{"formula": "V5W2Al", "sg": "I4/mmm", "xc": "DFT-r2SCAN", "position of the reflectivity dip [nm]": 550, "R at the reflectance dip [%]": 52}
{"formula": "CmPt2Sn", "sg": "P63/mmc", "xc": "DFT-r2SCAN", "plasma frequency ωp [eV]": 4.35, "rms Fermi velocity ⟨v_F²⟩^(1/2) [×10⁵ m/s]": 5.93, "ρ0λ product [×10⁻¹⁶ Ω m²]": 16.4, "smallest intraband plasma frequency [eV]": 3.25, "ħω_p (max) [eV]": 4.81, "resistivity–mean free path product along the best axis [×10⁻¹⁶ Ω m²]": 13.7}
{"formula": "Ba₂Pd₄AlSn", "sg": "#164", "xc": "DFT-r2SCAN", "enthalpy of formation [eV per atom]": -0.72}
{"formula": "La2Rh2Cd", "sg": "P4/mbm", "xc": "DFT-r2SCAN", "lanthanum electric field gradient (Vzz) [×10²¹ V/m²]": -7.33, "ηQ(La)": 0.71, "La quadrupolar coupling magnitude [MHz]": 36.5, "highest nuclear quadrupole resonance frequency of lanthanum [MHz]": 7.40, "rhodium electric field gradient (Vzz) [×10²¹ V/m²]": 8.84, "ηQ(Rh)": 0.34}
{"formula": "Mg₃In₄Ga", "sg": "#12", "xc": "DFT-r2SCAN", "density of states at the Fermi level [per eV per atom]": 0.37}
{"formula": "orthorhombic CrVO₄", "sg": "#63", "xc": "r2SCAN+U", "hole eff. mass (a direction) [m0]": 2.2, "hole eff. mass (c direction) [m0]": 3.3, "effective hole mass parallel to b [m0]": 17}
{"formula": "Ti₂PdAl₃", "sg": "#194", "xc": "DFT-r2SCAN", "unscreened Drude plasma energy [eV]": 2.58, "lowest of the three principal unscreened plasma energies [eV]": 2.28, "lowest plasmon energy ħω_pl [eV]": 17.64, "LSPR quality factor −ε′/ε″ (λ = 633 nm)": 0.04, "fraction of incident sunlight absorbed by an opaque specimen [%]": 44, "VLT (10 nm film) [%]": 24}
{"formula": "NiGaS₂", "sg": "#160", "xc": "DFT-r2SCAN", "Ni 3d orbital occupancy per atom": 8.8, "centroid of the occupied Ni 3d PDOS (EF = 0) [eV]": -1.59, "Ga 4s orbital occupancy per atom": 1.0, "centroid of the occupied Ga 4s PDOS (EF = 0) [eV]": -8.54, "Ga 4p orbital occupancy per atom": 1.7, "S 3p orbital occupancy per atom": 4.6}
{"formula": "Rb₃Li₂VF₉", "sg": "#12", "xc": "r2SCAN+U shifted to the HSE06 gap", "refractive index at 589 nm for light polarized at 24° to a": 1.49, "index of refraction along b at a wavelength of 589 nm": 1.50, "refractive index (589 nm, 25° from c)": 1.51}
{"formula": "KHg2(SO3)Cl3", "sg": "Cmc21", "xc": "DFT-HSE06", "calculated band gap [eV]": 3.92}
{"formula": "Au8Zn2Si", "sg": "Immm", "xc": "DFT-r2SCAN", "real part of the relative permittivity at 633 nm": -15, "imaginary dielectric function ε2(633 nm)": 14}
{"formula": "potassium red bronze (KMo₃O₉)", "xc": "r2SCAN+U", "VB1–VB2 splitting in the spin channel of the VBM [eV]": 1.96}
{"formula": "RuZn₃", "sg": "#139", "xc": "DFT-r2SCAN", "remark": "metallic, and in good metals electrons carry most of the heat", "B/G": 2.11, "longitudinal elastic wave velocity (vl) [km s⁻¹]": 5.22, "sound velocity vT (shear mode) [km s⁻¹]": 2.81, "average acoustic velocity [km s⁻¹]": 3.14, "ΘD [K]": 392, "κ_min [W/m-K]": 1.1}
{"formula": "RbPbAs", "sg": "#156", "xc": "r2SCAN+rVV10", "conduction-band effective mass parallel to the ab plane [m0]": 0.24, "me*[001] [m0]": 0.47}
{"formula": "Mg3Fe3O8", "sg": "R-3m", "xc": "DFT-r2SCAN", "Curie point [K]": 376, "TMF [K]": 557, "Curie–Weiss temperature [K]": -432, "energy width of the spin-wave spectrum [meV]": 135}
{"formula": "Sc₂MnSi₂", "sg": "#12", "xc": "DFT-r2SCAN", "ρλ along the worst axis [×10⁻¹⁶ Ω m²]": 92.0}